Calculated properties

## monoclinic CsRaVSe₄ (space group P2₁/m)
r2SCAN+rVV10 results
volume: 33.5 Å³ per atom

## cubic HfZr₃CN₃ (space group Pm-3m)
r²SCAN results
volume: 12.2 Å³ per atom

## Mg4IrZn2 (space group R-3m)
r²SCAN results
volume: 17.8 Å³ per atom

## monoclinic K₂Pt(SeO₃)₂ (space group C2/m)
r2SCAN+rVV10 results
volume: 17.3 Å³ per atom